* NaTa2C2F in P4/nmm: r2SCAN heat of formation -1.31 eV per atom
* cubic CaSe(100) deposited on tetragonal InGaAs2(001) [zincblende (100)]: r²SCAN+rVV10 with HSE06 band edges valence band offset ΔEv (positive if lower in InGaAs2) -1.48 eV, conduction band offset ΔEc (positive if lower in InGaAs2) 0.803 eV
* cubic BaS(100) deposited on cubic In2O3(100): r²SCAN+rVV10 with HSE06 band edges valence band offset ΔEv (positive if lower in In2O3) 1.79 eV, conduction band offset ΔEc (positive if lower in In2O3) 2.25 eV
* F-43m CdTe(110) on Pn-3m SiC2N4(110): r²SCAN+rVV10 ideal work of separation 0.301 J m-2, minimum interfacial distance 2.24 Å, interface dipole barrier -0.00365 eV
* P42/mnm SnO2(110) on Pmc21 AlGaN2(010) [wurtzite (10-10)]: r²SCAN+rVV10 with HSE06 band edges valence band offset ΔEv (positive if lower in AlGaN2) -1.35 eV, conduction band offset ΔEc (positive if lower in AlGaN2) -2.88 eV
* hexagonal Ti(10-11) on a tetragonal BaTiO3(100) substrate: r²SCAN+rVV10 (remark: this method failed a lab check: work of separation) ideal work of separation 3.33 J m-2
* TiGe2–Si(100) interface: r²SCAN with HSE06 band edges n-type barrier height 0.281 eV, p-type barrier height 0.838 eV
* Sc3N2 in R-3m: rev-vdW-DF2 magnetization M 0.00 Bohr magnetons per atom